Computed values

r2SCAN run on U₂WOs₂ (Cmcm) finished: density = 19.48 g/cc, crystal binding energy relative to isolated atoms = 7.11 eV per atom, total DOS at the Fermi energy = 0.68 per eV per atom
r²SCAN+U run on Na₃CuFe₂O₆ (C2/m) finished: density = 4.39 g/cc, energy above the lowest-energy combination of other phases = 53 meV/atom, total DOS at the Fermi energy = 0.28 per eV per atom
r2SCAN run on orthorhombic Ca₃Mn₂O₇ (Cmc2₁) finished: density = 4.30 g/cc, energy above the lowest-energy combination of other phases = 2 meV/atom, crystal binding energy relative to isolated atoms = 5.45 eV per atom
r²SCAN+rVV10 run on CsCl-type RhZn finished: density = 10.62 g/cc, crystal binding energy relative to isolated atoms = 4.19 eV per atom, total DOS at the Fermi energy = 0.462 per eV per atom
r2SCAN run on PaRu₂Os₂B₄ (P4₂) finished: density = 12.75 g/cc, energy above the lowest-energy combination of other phases = 38 meV/atom, crystal binding energy relative to isolated atoms = 7.12 eV per atom, total DOS at the Fermi energy = 0.39 per eV per atom
PBEsol run on Na₁₁Pt₂Au₇ (Cm) finished: density = 8.14 g/cc, total DOS at the Fermi energy = 0.27 per eV per atom
r2SCAN run on Ba₂Ga₂Rh₂F₃ (P4/nmm) finished: density = 6.58 g/cc, energy above the lowest-energy combination of other phases = 39 meV/atom, crystal binding energy relative to isolated atoms = 5.01 eV per atom, total DOS at the Fermi energy = 0.13 per eV per atom
r²SCAN+D3 run on ordered Cl₂BrO (C2) finished: density = 2.48 g/cc
r2SCAN run on K₂AgCuF₆ (P4/mbm) finished: density = 4.05 g/cc, energy above the lowest-energy combination of other phases = 26 meV/atom, crystal binding energy relative to isolated atoms = 3.59 eV per atom
PBE run on NP-LaPdSn finished: density = 8.12 g/cc, energy above the lowest-energy combination of other phases = 23 meV/atom, crystal binding energy relative to isolated atoms = 4.62 eV per atom, total DOS at the Fermi energy = 0.87 per eV per atom
r2SCAN run on LiCaAlAs₂ (P3m1) finished: density = 3.52 g/cc, energy above the lowest-energy combination of other phases = -7 meV/atom, crystal binding energy relative to isolated atoms = 3.60 eV per atom
PBE run on BaZn(CO₃)₂ (R3̄c) finished: density = 4.15 g/cc, energy above the lowest-energy combination of other phases = 19 meV/atom, crystal binding energy relative to isolated atoms = 5.57 eV per atom